Simulation summary

At the PBE level, a neutral Ge vacancy (site 2 of 2) in GeSi4 [Cm] (30-atom cell, Si-rich) shows a defect formation enthalpy ΔH_f of 3.67 eV.
According to r2SCAN, N substituting for O in YAlO3 [R-3c] (8.33% N) has a calculated widest DOS gap near the Fermi level E_F of 3.531 eV and a calculated highest occupied to lowest unoccupied eigenvalue gap of 0.808 eV.